Computed values

Formula & System & Method & Remark & Result \\
\hline
*CH$_3$CH$_2$CH$_2$CH$_2$ → *CH$_3$CH$_2$CH$_2$CH + *H over Ir(100) & - & rev-vdW-DF2 & this method missed its lab check & energy barrier for the surface reaction from the adsorbed initial state 0.18 eV \\
Al(acac)(CH$_3$)$_2$* → Al(CH$_3$)$_2$* + acac* on Ru(10$\bar{1}$1) & acac: acetylacetonate & RPBE//rev-vdW-DF2 & the path may rise further; only an estimate, as no saddle converged & energy barrier for the surface reaction from the adsorbed initial state 1.48 eV; apparent activation energy relative to the gas-phase reactant 1.07 eV \\
bond scission in RhCl(PF3)2* to give RhCl(PF3)* and PF3* on Rh(111) with a pre-existing CO adlayer of density 7.6 nm⁻² & simulation cell of 1.57 nm² in the surface plane & r2SCAN+rVV10//rev-vdW-DF2 & the same calculation in rev-vdW-DF2 missed its lab check on clean surfaces' barriers; the barrier may be too high, as the path starts above the reactants' lowest state; an earlier saddle may be higher; the slab's lower magnetic state isn't used & energy barrier for the surface reaction from the adsorbed initial state 0.33 eV; apparent activation energy relative to the gas-phase reactant -2.80 eV; TS energy shift, covered minus clean surface, gas-referenced 0.87 eV \\
reaction Mo((CH3)3CN)2(N(CH3)2)2* → Mo((CH3)3CN)2(CH3NCH2)(N(CH3)2)* + H* on Mo(321) precovered with 3.0 N(CH3)2 per nm² & slab cell with a surface area of 1.67 nm² & rev-vdW-DF2 & this method missed its lab check on clean surfaces' barriers; the program warned about an electronic state; an adsorbed state may be short-lived; further bonds break past the saddle & energy barrier for the surface reaction from the adsorbed initial state 1.02 eV \\